{"compound": "W4SiB", "space_group": "P4/mcc", "method": "r²SCAN", "principal EFG component Vzz at the W site [×10²¹ V/m²]": 13.8, "electric field gradient asymmetry η at the tungsten nucleus": 0.84, "principal EFG component Vzz at the Si site [×10²¹ V/m²]": 3.15, "electric field gradient asymmetry η at the silicon nucleus": 0.00, "principal EFG component Vzz at the B site [×10²¹ V/m²]": 1.08, "electric field gradient asymmetry η at the boron nucleus": 0.00}
{"compound": "BCl3", "space_group": "P6_3/m", "method": "r2SCAN+rVV10", "principal EFG component Vzz at the B site [×10²¹ V/m²]": 2.40, "electric field gradient asymmetry η at the boron nucleus": 0.00, "modulus of the boron nuclear quadrupole coupling e²Qq/h [MHz]": 2.35, "highest NQR transition frequency for B [MHz]": 1.18, "principal EFG component Vzz at the Cl site [×10²¹ V/m²]": 20.7, "electric field gradient asymmetry η at the chlorine nucleus": 0.57}
{"compound": "NdAuPb", "space_group": "P6_3/mmc", "method": "r²SCAN", "principal EFG component Vzz at the Pb site [×10²¹ V/m²]": -9.96, "electric field gradient asymmetry η at the lead nucleus": 0.00}
{"compound": "Y3Pd2Ag", "space_group": "P4/mmm", "method": "r²SCAN", "principal EFG component Vzz at the Pd site [×10²¹ V/m²]": -0.90, "electric field gradient asymmetry η at the palladium nucleus": 0.00, "modulus of the palladium nuclear quadrupole coupling e²Qq/h [MHz]": 14.4, "highest NQR transition frequency for Pd [MHz]": 4.31, "principal EFG component Vzz at the Ag site [×10²¹ V/m²]": 1.47, "electric field gradient asymmetry η at the silver nucleus": 0.00}
{"compound": "RbPdSe", "space_group": "C2/m", "method": "r2SCAN+rVV10", "principal EFG component Vzz at the Rb site [×10²¹ V/m²]": -2.49, "electric field gradient asymmetry η at the rubidium nucleus": 0.01, "modulus of the rubidium nuclear quadrupole coupling e²Qq/h [MHz]": 8.05, "highest NQR transition frequency for Rb [MHz]": 4.03, "principal EFG component Vzz at the Se site [×10²¹ V/m²]": -26.3, "electric field gradient asymmetry η at the selenium nucleus": 0.15}
{"compound": "YPtGa2", "space_group": "Cmcm", "method": "r²SCAN", "principal EFG component Vzz at the Y site [×10²¹ V/m²]": -5.65, "electric field gradient asymmetry η at the yttrium nucleus": 0.92, "principal EFG component Vzz at the Ga site [×10²¹ V/m²]": 4.03, "electric field gradient asymmetry η at the gallium nucleus": 0.04, "modulus of the gallium nuclear quadrupole coupling e²Qq/h [MHz]": 16.7, "highest NQR transition frequency for Ga [MHz]": 8.33}
{"compound": "Mg(N3)2·6H2O", "space_group": "Fmmm", "method": "r2SCAN+rVV10", "principal EFG component Vzz at the Mg site [×10²¹ V/m²]": -0.51, "electric field gradient asymmetry η at the magnesium nucleus": 0.16, "modulus of the magnesium nuclear quadrupole coupling e²Qq/h [MHz]": 2.47, "highest NQR transition frequency for Mg [MHz]": 0.738}
{"compound": "BiAs", "space_group": "R3m", "method": "r2SCAN+rVV10", "principal EFG component Vzz at the Bi site [×10²¹ V/m²]": -8.67, "electric field gradient asymmetry η at the bismuth nucleus": 0.00, "modulus of the bismuth nuclear quadrupole coupling e²Qq/h [MHz]": 88.5, "highest NQR transition frequency for Bi [MHz]": 14.8, "principal EFG component Vzz at the As site [×10²¹ V/m²]": -2.68, "electric field gradient asymmetry η at the arsenic nucleus": 0.00}
{"compound": "RbScGeBr6", "space_group": "P312", "method": "r2SCAN+rVV10", "principal EFG component Vzz at the Rb site [×10²¹ V/m²]": -1.68, "electric field gradient asymmetry η at the rubidium nucleus": 0.00, "modulus of the rubidium nuclear quadrupole coupling e²Qq/h [MHz]": 5.44, "highest NQR transition frequency for Rb [MHz]": 2.72, "principal EFG component Vzz at the Sc site [×10²¹ V/m²]": -0.24, "electric field gradient asymmetry η at the scandium nucleus": 0.00}
{"compound": "TlIn2GaSe4", "space_group": "I222", "method": "r2SCAN+rVV10", "principal EFG component Vzz at the Tl site [×10²¹ V/m²]": 3.21, "electric field gradient asymmetry η at the thallium nucleus": 0.76, "principal EFG component Vzz at the Ga site [×10²¹ V/m²]": -0.97, "electric field gradient asymmetry η at the gallium nucleus": 0.16, "modulus of the gallium nuclear quadrupole coupling e²Qq/h [MHz]": 4.03, "highest NQR transition frequency for Ga [MHz]": 2.02}
{"compound": "CsInP2O7", "space_group": "P2_1/c", "method": "r²SCAN", "principal EFG component Vzz at the Cs site [×10²¹ V/m²]": -7.10, "electric field gradient asymmetry η at the cesium nucleus": 0.70, "modulus of the cesium nuclear quadrupole coupling e²Qq/h [MHz]": 0.589, "highest NQR transition frequency for Cs [MHz]": 0.120, "principal EFG component Vzz at the In site [×10²¹ V/m²]": -2.40, "electric field gradient asymmetry η at the indium nucleus": 0.59}
{"compound": "Tm6FeSb2", "space_group": "P-62m", "method": "r2SCAN+rVV10", "principal EFG component Vzz at the Fe site [×10²¹ V/m²]": 0.15, "electric field gradient asymmetry η at the iron nucleus": 0.00, "principal EFG component Vzz at the Sb site [×10²¹ V/m²]": -1.85, "electric field gradient asymmetry η at the antimony nucleus": 0.00, "modulus of the antimony nuclear quadrupole coupling e²Qq/h [MHz]": 24.3, "highest NQR transition frequency for Sb [MHz]": 7.28}
{"compound": "La2Rh5Zn12", "space_group": "R-3m", "method": "r²SCAN", "principal EFG component Vzz at the La site [×10²¹ V/m²]": 0.24, "electric field gradient asymmetry η at the lanthanum nucleus": 0.00, "modulus of the lanthanum nuclear quadrupole coupling e²Qq/h [MHz]": 1.19, "highest NQR transition frequency for La [MHz]": 0.255}
{"compound": "La2SnN", "space_group": "Cccm", "method": "r2SCAN+rVV10", "principal EFG component Vzz at the N site [×10²¹ V/m²]": -1.42, "electric field gradient asymmetry η at the nitrogen nucleus": 0.69, "modulus of the nitrogen nuclear quadrupole coupling e²Qq/h [MHz]": 0.701, "highest NQR transition frequency for N [MHz]": 0.647}
{"compound": "SrSnO3", "space_group": "R-3c", "method": "r²SCAN", "principal EFG component Vzz at the O site [×10²¹ V/m²]": 9.32, "electric field gradient asymmetry η at the oxygen nucleus": 0.04, "modulus of the oxygen nuclear quadrupole coupling e²Qq/h [MHz]": 5.77, "highest NQR transition frequency for O [MHz]": 1.73}
{"compound": "TiP2S8Cl2", "space_group": "P2_1/c", "method": "r2SCAN+rVV10", "principal EFG component Vzz at the Ti site [×10²¹ V/m²]": 2.85, "electric field gradient asymmetry η at the titanium nucleus": 0.66, "modulus of the titanium nuclear quadrupole coupling e²Qq/h [MHz]": 17.0, "highest NQR transition frequency for Ti [MHz]": 3.47}
{"compound": "WNiP2", "space_group": "P6_3/mmc", "method": "r²SCAN", "principal EFG component Vzz at the P site [×10²¹ V/m²]": 1.40, "electric field gradient asymmetry η at the phosphorus nucleus": 0.00}
{"compound": "SrIBr2", "space_group": "C2/m", "method": "r2SCAN+rVV10", "principal EFG component Vzz at the Sr site [×10²¹ V/m²]": 1.40, "electric field gradient asymmetry η at the strontium nucleus": 0.25, "modulus of the strontium nuclear quadrupole coupling e²Qq/h [MHz]": 10.3, "highest NQR transition frequency for Sr [MHz]": 1.71, "principal EFG component Vzz at the I site [×10²¹ V/m²]": 133, "electric field gradient asymmetry η at the iodine nucleus": 0.11}
{"compound": "Li2Ge2O5", "space_group": "Ccc2", "method": "r²SCAN", "principal EFG component Vzz at the Li site [×10²¹ V/m²]": 0.084, "electric field gradient asymmetry η at the lithium nucleus": 0.57, "modulus of the lithium nuclear quadrupole coupling e²Qq/h [MHz]": 0.081, "highest NQR transition frequency for Li [MHz]": 0.043, "principal EFG component Vzz at the Ge site [×10²¹ V/m²]": -9.43, "electric field gradient asymmetry η at the germanium nucleus": 0.36}
{"compound": "NaGe6As6", "space_group": "C2/m", "method": "r²SCAN", "principal EFG component Vzz at the Na site [×10²¹ V/m²]": -0.20, "electric field gradient asymmetry η at the sodium nucleus": 0.86, "modulus of the sodium nuclear quadrupole coupling e²Qq/h [MHz]": 0.508, "highest NQR transition frequency for Na [MHz]": 0.284}
{"compound": "Ag3FePd3O8", "space_group": "C2/m", "method": "r2SCAN+U", "principal EFG component Vzz at the Fe site [×10²¹ V/m²]": -5.59, "electric field gradient asymmetry η at the iron nucleus": 0.63}
{"compound": "LaRhPtIn2", "space_group": "P4/nmm", "method": "r²SCAN", "principal EFG component Vzz at the La site [×10²¹ V/m²]": 1.94, "electric field gradient asymmetry η at the lanthanum nucleus": 0.00, "modulus of the lanthanum nuclear quadrupole coupling e²Qq/h [MHz]": 9.68, "highest NQR transition frequency for La [MHz]": 2.07, "principal EFG component Vzz at the Rh site [×10²¹ V/m²]": 5.78, "electric field gradient asymmetry η at the rhodium nucleus": 0.00}
{"compound": "La(SeO3)2", "space_group": "C2/c", "method": "r²SCAN", "principal EFG component Vzz at the La site [×10²¹ V/m²]": -11.9, "electric field gradient asymmetry η at the lanthanum nucleus": 0.01, "modulus of the lanthanum nuclear quadrupole coupling e²Qq/h [MHz]": 59.1, "highest NQR transition frequency for La [MHz]": 12.7, "principal EFG component Vzz at the Se site [×10²¹ V/m²]": -28.2, "electric field gradient asymmetry η at the selenium nucleus": 0.24}
{"compound": "FeSbTe", "space_group": "Pmn2_1", "method": "r²SCAN", "principal EFG component Vzz at the Te site [×10²¹ V/m²]": 12.5, "electric field gradient asymmetry η at the tellurium nucleus": 0.21}